Calculated properties

MoCoP2 (P63/mmc); GGA-PBEsol; Allen–Dynes logarithmic average frequency 19.7 meV; London penetration depth λL in the clean limit 54 nm; ξ_clean 295 nm; superconducting gap anisotropy on the Fermi surface 85 %; electron–phonon coupling constant times mean square phonon energy 342 meV²
Hf3Rh3Ge2Si (P-62m); r²SCAN; Allen–Dynes logarithmic average frequency 10.3 meV; London magnetic penetration depth of the defect-free crystal from r2SCAN 95 nm; r2SCAN superconducting coherence length in the clean limit 38 nm; Fermi-surface variation of the superconducting energy gap Δ calculated with r2SCAN 109 %; r2SCAN product λ⟨ω²⟩ of EPC constant and mean square phonon frequency 173 meV²